Q: What does r²SCAN+rVV10 give for V_S near the a-Al$_2$O$_3$/1L-MoS$_2$ interface (1.5 Å into monolayer MoS$_2$ from interface 1, site bonded to 3 Mo) (remark: one site in one model; a broken-symmetry spin state; the same calculation in HSE06 missed its lab check)?
A: The thermodynamic charge transition level ε(0/-1) relative to the valence band maximum of monolayer MoS$_2$ is 1.27 eV.

Q: What does r²SCAN+rVV10 give for a near-interface hydrogen interstitial in a-SiO$_2$/ML-MoS$_2$ (0.4 Å into monolayer MoS$_2$ from interface 1, bonded to 1 O in charge state +1 and to 1 S in charge state -1) (remark: one site in one model; the same calculation in HSE06 missed its lab check)?
A: The thermodynamic charge transition level ε(0/-1) relative to the valence band maximum of monolayer MoS$_2$ is 1.53 eV.